PbSe4 [P2_12_12_1] (level: amset-hse06, length: 12, thickness: 3, oxide: 0.7, gates: 2, supply: 0.6, off: -8) was studied in DEVSIM on a coarser mesh, from AMSET on HSE06's bands, where its on-state current of the ring oscillator's n-channel transistor equals 838 μA/μm and its ring-oscillator PMOS drive current equals 671 μA/μm.